Simulation summary

crystal  symmetry  case  functional  remark  result
MoSi2  -  step along [1-11] on the (110) surface, C11b structure, unreconstructed, one layer high, from the vicinal (2 1 -1) surface with terraces 5.9 Å wide, second lowest-energy edge termination in PBEsol at midway chemical potentials, whose least coordinated atom is Si with 5 neighbours, with 1 more Si atom per period than the crystal and its terraces would have, for the Mo atom with 8 neighbours within 3.13 Å  PBEsol  -  outward displacement from the bulk site (normal to the vicinal surface) -0.13 Å; mean change in its bond lengths from the bulk -1.4 %; centre of its occupied d states (relative to the Fermi level) -2.38 eV
Ir  Fm-3m  kink in the B step (close-packed, with a triangular microfacet) on the (111) surface, unreconstructed, from the vicinal (9 11 5) surface with kinks 6.8 Å apart and terraces 7.8 Å wide, mean over the Ir atoms with 9 neighbours within 3.25 Å  PBEsol  -  outward displacement from the bulk site (normal to the vicinal surface) -0.06 Å; mean change in its bond lengths from the bulk -1.2 %; centre of its occupied d states (relative to the Fermi level) -3.27 eV
WSi2  -  step along [1-11] on the (110) surface, C11b structure, unreconstructed, one layer high, from the vicinal (2 1 -1) surface with terraces 5.9 Å wide, third lowest-energy edge termination in PBEsol at midway chemical potentials, whose least coordinated atom is W with 5 neighbours, with 1 fewer Si atom per period than the crystal and its terraces would have, for the Si atom with 7 neighbours within 3.13 Å  PBEsol  -  outward displacement from the bulk site (normal to the vicinal surface) -0.02 Å; mean change in its bond lengths from the bulk -0.3 %
silicon carbide (SiC)  P63mc, No. 186  (10-10) surface plane, 4H polytype, 16.0 Å slab, relaxed in the 1×1 cell, cut between atomic planes 0.89 Å apart, with Si and C outermost on both sides, for the C atom 0.81 Å below the outermost atom  r2SCAN  -  outward displacement from the bulk site -0.05 Å; lateral displacement from the bulk site 0.02 Å; Bader charge -2.47 e; shortest C-Si distance 1.813 Å
hafnium dioxide (HfO2)  P21/c, No. 14  (-111) surface plane, baddeleyite structure, axes a < b < c, β = 100°, 15.7 Å slab, relaxed in the 1×1 cell, cut between atomic planes 0.67 Å apart, with O outermost on both sides, for the Hf atom 0.89 Å below the outermost atom  r2SCAN  -  outward displacement from the bulk site 0.00 Å; lateral displacement from the bulk site 0.06 Å; Bader charge 2.63 e; shortest Hf-O distance 1.97 Å
titanium disilicide (TiSi2)  Fddd, No. 70  (010) surface plane, C54 structure, axes b < a < c, 16.7 Å slab, relaxed in the 1×1 cell, cut between atomic planes 1.20 Å apart, with Ti and Si outermost on both sides, for the outermost Ti atom  r2SCAN  -  outward displacement from the bulk site -0.04 Å; lateral displacement from the bulk site 0.00 Å; Bader charge 1.15 e; shortest Ti-Si distance 2.444 Å
titanium mononitride (TiN)  Fm-3m, No. 225  close-packed B-type step (triangular microfacet) on the N-terminated (111) surface, stepped (221) surface, 8.6 Å terraces separated by unreconstructed monolayer-high steps, edge termination favored by PBEsol at the middle of the chemical potential range, least coordinated site N with 3 neighbors, 0.67 N atoms per period short of the bulk-plus-terrace count, evaluated for the N atom having 4 neighbors in a 2.53 Å radius  PBEsol  -  outward displacement from the bulk site (normal to the vicinal surface) -0.13 Å; mean change in its bond lengths from the bulk -3.9 %
TiAl3  I4/mmm  (110) surface, D022 structure, 16.2 Å slab, relaxed in the 1×1 cell, cut between atomic planes 1.35 Å apart, with Al outermost on one side and Ti and Al on the other, on the side cut with Al outermost, for the Ti atom 1.23 Å below the outermost atom  r2SCAN  may depend on the slab's thickness; r2SCAN probably overstates the clean faces' magnetism  outward displacement from the bulk site 0.03 Å; lateral displacement from the bulk site 0.00 Å; Bader charge 0.92 e; shortest Ti-Al distance 2.706 Å